Simulation summary

Q: What does MS1 give for Ca3GeF2 (Cmcm)?
A: The calculated direct band gap is 1.196 eV.

Task: estimate the LDA+SOC result for Co2Pt2IrAl (P4mm) (at the lattice parameters of Co2Pt2NiAl).
Answer: mean density of states in a window of roughly ±0.2 eV centred on EF 1.101 states/eV per atom, maximum local spin moment 1.683 μB and maximum absolute m_orb over all atomic sites 0.075 μB

Task: estimate the DFT-LDA result for In4Se3S (R3m) ((0001) in-plane biaxial strain of +2%).
Answer: mean atomic volume 28 Å^3/atom

Q: What does r²SCAN give for SrMgPtGe2 (I-4m2) ((001) in-plane biaxial strain of +1.5%)?
A: The mean density of states in a window of roughly ±0.2 eV centred on EF is 0.335 states/eV per atom, the elastic strain energy is 3.709 meV/atom and the average in-plane stress (σxx + σyy)/2 (tensile > 0) is 1.797 GPa.

Task: estimate the HSE result for MgZr4Ag (P4/mmm).
Answer: lowest optical phonon frequency at Γ (imaginary shown as negative) 65.36 cm-1

Q: What does DFT-LDA give for Mo2RhNi (P4/mmm)?
A: The mean density of states in a window of roughly ±0.2 eV centred on EF is 0.825 states/eV per atom and the mean magnitude of the group velocity on the Fermi surface is 3.677 10⁵ m/s.

Task: estimate the GGA-PBEsol result for ZrTiSb (P4/nmm).
Answer: mean density of states in a window of roughly ±0.2 eV centred on EF 0.662 states/eV per atom, Hill-averaged shear modulus GH 44.75 GPa, E_Hill 120.2 GPa, C11 162.2 GPa, C12 127.2 GPa and C13 86.64 GPa

Task: estimate the HSE result for Ti2AlN (R-3m).
Answer: formation energy per atom -1.2 eV/atom

Q: What does r²SCAN give for PdCu3 (Cmcm)?
A: The electron-phonon coupling strength λ is 0.128 and the mean free path of electrons at 300 K is 31.14 nm.

Q: What does r²SCAN give for Ag2HgGeSe4 (I-42m)?
A: The formation energy per atom is -0.1 eV/atom.

Task: estimate the r²SCAN result for MgY2Ag (Fm-3m).
Answer: a-axis lattice constant 7.425 Å, D_calc 5.029 g/cc and avg. NN distance rNN 3.215 Å

Task: estimate the r2SCAN+SOC result for Mg3TaN3 (Cmcm) (+2% biaxial strain in the (100) plane).
Answer: mean atomic volume 13 Å^3/atom

Q: What does HSE give for Hf2MnRh (P4/mmm) (uniaxial [110] strain of +1.6%, laterally clamped) (remark: doubtful)?
A: The mean magnitude of the group velocity on the Fermi surface is 4.702 10⁵ m/s.

Q: What does evGW0@r2SCAN give for CsRbHCl (R3m)?
A: The calculated bandgap is 6.1 eV.

Task: estimate the bond-order (force field) result for Cd4SeTe3 (Pm) ((001) in-plane biaxial strain of -1%).
Answer: lowest optical phonon frequency at Γ (imaginary shown as negative) 48.38 cm-1

Q: What does r2SCAN+D3(BJ)-ATM give for La2OTe2 (Ibam)?
A: The calculated direct band gap is 0.966 eV.